hexagonal Sr₂AgPdNi₇Au (P6̄m2, no. 187) / PBEsol / net moment 0.23 μB/atom
cubic HfTiMoNi (F4̄3m, no. 216), neutral Mo vacancy, 32-atom cell / r2SCAN / density of states within about 0.4 eV of the Fermi level 0.670 states/eV per atom
orthorhombic Ru₂NiAgAl₆ (Amm2, no. 38), neutral Ru vacancy (next to 1 Ag, 9 Al and 4 Ru), 30-atom cell / OFR2 / density of states within about 0.4 eV of the Fermi level 0.264 states/eV per atom
tetragonal MgLaInSiO₆ (I4̄, no. 82) / HSE06 / energy of formation -2.67 eV/atom
stannite-type Cu₂CdGeTe₄, Ag substituting for Cu, 1 in 8 / HSE06 / computed gap between filled and empty levels 0.664 eV
orthorhombic Mn₂IrRh₂PtAlGa (I2₁2₁2₁, no. 24) / N12 (remark: doubtful: it includes the strain energy of another functional's geometry) / energy of mixing from Mn2IrRh2PtAl2 and Mn2IrRh2PtGa2 in the P-4m2 structure -0.641 meV/atom
rhombohedral Pb₂CdSnSe₄ (R3m, no. 160), (112̄0) surface, 4.2 Å film / HSE06 / computed band gap 2.20 eV
monoclinic K₂Li₂ThS₄ (C2/m, no. 12) / HSE06 / lattice constant a 14.96 Å / lattice constant b 4.144 Å / lattice constant c 7.559 Å / density 3.425 g/cm³ / mean distance to the nearest neighbour 2.669 Å / β of the conventional cell 110.6 °
rhombohedral PdPt₃Se₈ (R3̄, no. 148) / LDA+SOC (remark: doubtful: it includes the strain energy of another functional's geometry) / energy of formation -0.26 eV/atom
Zr6GaBi2 (P-62m), (10-10) surface, 19.9 Å film / PBEsol / surface energy 1.51 J/m2
monoclinic Ba₆PdN (C2/m, no. 12), Pb substituting for Pd, 25% Pb / HSE06 / density of states within about 0.4 eV of the Fermi level 0.824 states/eV per atom
tetragonal Rb₃PdF₅ (P4/mbm, no. 127), Cl substituting for F (next to 4 Rb), 1 in 20 / SevenNet-0+D3(BJ) (machine-learned potential) / substitution energy 1.49 eV
rhombohedral V₂Mo₂Al₃ (R3̄m, no. 166) / r2SCAN / lattice constant a 4.340 Å / lattice constant c 18.61 Å
trigonal ordered HfS₁.₂Te₀.₈ (P3m1, no. 156) / LDA (remark: doubtful: the average over energy may be far from the value at the Fermi level itself, and can even change the other way) / density of states within about 0.4 eV of the Fermi level 0.277 states/eV per atom
V₆Au, (101̄0) surface slab, about 10 Å thick ({541} on the underlying cubic axes), with Mn for the outermost V / PBEsol / computed band gap 0.00 eV
CuAlGe (F-43m), neutral Cu-on-Al antisite, 24-atom cell, from the pure elements / HSE06 (remark: doubtful: it includes the strain energy of another functional's geometry) / defect formation energy 0.33 eV